scheelite-type hafnium germanate; r2SCAN meta-GGA; calculated density: 8.44 g/cc; energy above the lowest-energy combination of other phases: -18 meV/atom; cohesive energy per atom: 6.43 eV/atom
La₂CuScO₆ (P2₁/c, No. 14); r2SCAN+U with independent particles and r2SCAN+U's gap, at long wavelengths; IPA birefringence Δn(0) in the static limit: 0.018; index of refraction n(λ → ∞) at the independent-particle level: 2.58
W₂ReC₃ (P-62c, No. 190); GGA-PBEsol; formation enthalpy: -0.16 eV/atom
LiSiBO₄ (I-4, No. 82); r2SCAN meta-GGA; formation enthalpy: -2.77 eV/atom
TbTeF (P2₁3, No. 198); HSE06 hybrid DFT (remark: 4f levels left out); computed band-gap energy: 3.41 eV
MnSnGeO₆ (P-31c, No. 163); r2SCAN+U; maximum on-site magnetic moment: 2.56 Bohr magnetons; magnetization: 0.00 T; lowest energy among non-FM spin configurations, referenced to FM: -3 meV per magnetic atom
HfPd2Ag3 (P4/mmm); r2SCAN meta-GGA; bulk modulus: 138 GPa
Hg₃Cd₃Zn₂S₈ (R3m, No. 160); HSE06 hybrid DFT; computed minimum vertical gap between the valence and conduction bands: 1.56 eV